- monoclinic HfO2 (P21/c), Sr on Hf's site next to Ta on Hf's site, charge 0, spin 1/2, about C1 symmetry, nucleus: O with 1 O at 2.08 Å and 4 Hf at 2.19 to 2.46 Å, 2.08 Å from the atom with the most spin: r²SCAN on HSE06 geometries oxygen-17 quadrupole coupling constant (QCC) -6.13 MHz, Voronoi spin population of the atom 0.413 electrons
- alpha-Al2O3 (R-3c), Ca on Al's site next to interstitial Cu, charge +2, spin 1, about C1 symmetry, nucleus: O with 1 Cu at 1.92 Å and 4 Al at 1.95 to 2.11 Å, 1.92 Å from the atom with the most spin: r²SCAN on HSE06 geometries oxygen-17 quadrupole coupling constant (QCC) -3.58 MHz, Voronoi spin population of the atom 0.165 electrons
- monoclinic ZrO2, Se-for-O substitution, charge +1, spin 1/2, on the O site with 3 Zr at a mean 2.09 Å, about C1 symmetry, nucleus: O with 4 Zr at 2.18 to 2.28 Å, 2.85 Å from the atom with the most spin: r²SCAN on HSE06 geometries (remark: this charge is never the stable one) oxygen-17 quadrupole coupling constant (QCC) -0.66 MHz, Voronoi spin population of the atom 0.064 electrons
- HfZrO4 (Pc, #7), W-for-Hf substitution neighboring H at an interstitial site, polar orthorhombic phase, Hf and Zr in alternate (001) planes, charge -1, spin 1, about C1 symmetry, nucleus: O with 1 W at 2.10 Å, 1 Hf at 2.14 Å and 1 Zr at 2.14 Å, 2.1 Å from the atom with the most spin: r²SCAN on HSE06 geometries oxygen-17 quadrupole coupling constant (QCC) -2.29 MHz, Voronoi spin population of the atom 0.066 electrons